Calculated properties

When β-NaS (+1% biaxial strain parallel to (0001)) is calculated with CHGNet 0.3.0 (machine-learned potential), the strain energy is 0.473 meV/atom and the mean in-plane stress (negative in compression) is 0.311 GPa.